Simulation summary

r2SCAN+rVV10 gives Pca2₁ HfO$_{2}$ with 6.25% Ca on cation sites, compensated by vacancies on 3.12% of O sites ((001) film at 0% biaxial strain, one quasi-random Hf30Ca2O62 cell) a mean atomic charge of Ca from Bader analysis of 1.58 e, a mean atomic charge of Hf from Bader analysis of 2.72 e and a mean atomic charge of O from Bader analysis of -1.37 e.
r2SCAN+rVV10 gives vacancy-compensated Ca-doped ZrO$_{2}$ in the antipolar Pbca structure, 3.12% Ca on cation sites, 1.56% V_O on O sites (clamped to the polar phase's (001) plane at -1% biaxial strain, in its own lowest orientation, one quasi-random Zr31CaO63 cell) a mean atomic charge of Ca from Bader analysis of 1.58 e, a mean atomic charge of Zr from Bader analysis of 2.69 e and a mean atomic charge of O from Bader analysis of -1.35 e.
r2SCAN+rVV10 gives vacancy-compensated Ca-doped Hf$_{0.5}$Zr$_{0.5}$O$_{2}$ in the antipolar Pbca structure, 6.25% Ca on cation sites, 3.12% V_O on O sites (stress-free, one quasi-random Hf15Zr15Ca2O62 cell) a mean atomic charge of Ca from Bader analysis of 1.59 e, a mean atomic charge of Hf from Bader analysis of 2.72 e, a mean atomic charge of Zr from Bader analysis of 2.68 e and a mean atomic charge of O from Bader analysis of -1.36 e.
r2SCAN+rVV10 predicts that Pca2₁ HfO$_{2}$ with 3.12% Ca on cation sites, compensated by vacancies on 1.56% of O sites (clamped to the polar phase's (111) plane at 0% biaxial strain, in its own lowest orientation, one quasi-random Hf31CaO63 cell) has a mean atomic charge of Ca from Bader analysis of 1.58 e, a mean atomic charge of Hf from Bader analysis of 2.73 e and a mean atomic charge of O from Bader analysis of -1.37 e.
r2SCAN+rVV10 gives Ca/Mo co-doped tetragonal HfO$_{2}$ (P42/nmc) with 6.25% Ca and 6.25% Mo on the cation sites (stress-free, one quasi-random Hf28Ca2Mo2O64 cell) (remark: the tetragonal cell is distorted, and is tetragonal only on average) a mean atomic charge of Ca from Bader analysis of 1.59 e, a mean atomic charge of Hf from Bader analysis of 2.74 e, a mean atomic charge of Mo from Bader analysis of 2.82 e and a mean atomic charge of O from Bader analysis of -1.34 e.
r2SCAN+rVV10 predicts that calcium-doped HfO$_{2}$, monoclinic P21/c polymorph, 6.25% cation-site substitution, 3.12% of O sites vacant as compensation (stress-free, one quasi-random Hf30Ca2O62 cell) has a mean atomic charge of Ca from Bader analysis of 1.57 e, a mean atomic charge of Hf from Bader analysis of 2.72 e and a mean atomic charge of O from Bader analysis of -1.36 e.
r2SCAN+rVV10 gives calcium-doped Hf$_{0.5}$Zr$_{0.5}$O$_{2}$, monoclinic P21/c polymorph, 3.12% cation-site substitution, 1.56% of O sites vacant as compensation (clamped to the polar phase's (001) plane at +2% biaxial strain, in its own lowest orientation, one quasi-random Zr16Hf15CaO63 cell) a mean atomic charge of Ca from Bader analysis of 1.57 e, a mean atomic charge of Hf from Bader analysis of 2.72 e, a mean atomic charge of Zr from Bader analysis of 2.68 e and a mean atomic charge of O from Bader analysis of -1.35 e.